Computed values

Formula	Symmetry	System	Theory	Result
CoFeY2Ge4	#5	biaxially strained by +1.5% in the (001) plane	DFT (r2SCAN)	maximum distance from Fe to its first-shell neighbors 2.381 Å; lattice strain Δd/d<sub>0</sub> of the (001) planes -1.731 %
lanthanum cobalt oxide (LaCoO<sub>3</sub>)	R-3c	-	DFT (LDA)	density of electronic states g(E) within roughly 0.2 eV on either side of the Fermi level 0.649 states/eV per atom
TaCo<sub>2</sub>Al<sub>5</sub>	I4/mmm	P = 6 GPa	hybrid DFT (HSE06)	volume per atom 13 Å3/atom
HfZrTiTe6	Cm	-	TPSS	density of electronic states g(E) within roughly 0.2 eV on either side of the Fermi level 0.341 states/eV per atom
diphosphorus trisulfide (P<sub>2</sub>S<sub>3</sub>)	Pnma	-	rev-vdW-DF2	volume per atom 20 Å3/atom
CoNiAl<sub>2</sub>	I4/mmm	-	TASK	density of electronic states g(E) within roughly 0.2 eV on either side of the Fermi level 0.620 states/eV per atom
Li<sub>3</sub>AuCl<sub>4</sub>	R3m	-	DD-r2SCANH	calculated direct band gap 4.530 eV
Rh<sub>5</sub>Cu<sub>2</sub>	Immm	-2.4% axial strain in the [001] direction	DFT-PBEsol	volume per atom 13 Å3/atom
Co<sub>3</sub>Al<sub>2</sub>	P4/mmm	(001) plane strained biaxially by +1.5%	PBEsol+SOC	net magnetic moment μ 0.4 μ_B/atom
LaVMnP<sub>2</sub>	I-4m2	with the lattice vectors of SrVMnP<sub>2</sub>	PBEsol+DMFT	largest lasting magnetic moment of any d shell in the paramagnetic regime 1.729 Bohr magnetons; instantaneous d-shell moment (maximum over sites) 2.524 Bohr magnetons; mass enhancement factor 2.683
La<sub>2</sub>Ni<sub>3</sub>MnGa<sub>4</sub>	P-4m2	-	hybrid DFT (HSE06)	E<sub>form</sub> -0.5 eV per atom
sulphur dioxide (SO<sub>2</sub>)	Aea2	-	HSE06+BSE	E<sub>b</sub> (lowest direct exciton) 4.208 eV; energy of the lowest optically active exciton 3.628 eV